Calculated properties

zinc-blende indium(III) antimonide (space group F$\bar{4}$3m, no. 216) was studied in DFT-PBEsol, where its empirical Vickers hardness estimate equals 3.145 GPa, its polycrystalline P-wave velocity equals 3.533 km s⁻¹, its transverse acoustic velocity v$_T$ in polycrystalline form equals 1.913 km s⁻¹ and its Debye temperature Θ$_D$ from the average sound velocity equals 195.2 K. As measured, InSb (F-43m) has a microindentation hardness of 225 kgf/mm² (zinc blende, 20 g load, PMT-3 microhardness tester), a longitudinal speed of sound of 3.7 km/s, a transverse speed of sound of 1.91 km/s (293 K) and a Debye temperature of 205 K.